Simulation summary

* Al₂SiTe (I4̄2d), (1 1 0) surface plane, film 6.3 angstroms in thickness: HISS electron affinity 4.91 eV